DFT results

PBEsol gives Si: silicon with 1 C and 3 O added, and 1 Si removed, structure 5d5290 an energy relative to the starting structure of 0.03 eV.